{"compound": "Y2BiAs (yttrium bismuth arsenide)", "space_group": "R-3m, #166", "system": "compare: mixture", "method": "LDA", "volume in LDA [Å³ per atom]": 26.10, "formation energy in LDA [eV per atom]": -1.297}
{"compound": "NdCd intermetallic", "space_group": "Pm-3m, #221", "method": "PBEsol", "energy of formation [eV/atom]": -0.32}
{"compound": "Ca2Fe2O5", "space_group": "I-42m", "method": "r²SCAN+U+rVV10", "density [g/cm³]": 3.93, "energy above competing phases [meV/atom]": 112, "measured": "Ca2Fe2O5 (Pnma): density = 4.01 g/cm³"}
{"compound": "ReCrO4F2", "space_group": "P1, #1", "method": "PET-OMat, quasi-harmonic to first order (on a structure that the potential relaxed and DFT didn't)", "mean linear thermal expansion at 300 K by a learned potential [10⁻⁶/K]": 13.9, "mean linear thermal expansion from 300 to 1000 K by a learned potential [10⁻⁶/K]": 15.5, "mean Grüneisen parameter at 300 K by a learned potential": 0.67}
{"compound": "LuAuP (lutetium gold phosphide)", "space_group": "P63/mmc, #194", "method": "r²SCAN", "volume [Å³/atom]": 19.6}
{"compound": "LuOBr", "space_group": "P4/nmm, #129", "method": "HSE06", "theoretical band gap [eV]": 5.50}
{"compound": "LiGeN2", "space_group": "Pna21, #33", "method": "HSE06", "largest atomic moment [μB]": 0.59, "magnetisation [T]": 0.25, "lead of parallel spins over the best other order [meV per magnetic atom]": 6}
{"compound": "LaLuY2O6 (lanthanum lutetium yttrium oxide)", "space_group": "R3, #146", "method": "HSE06", "volume [Å³/atom]": 14.9}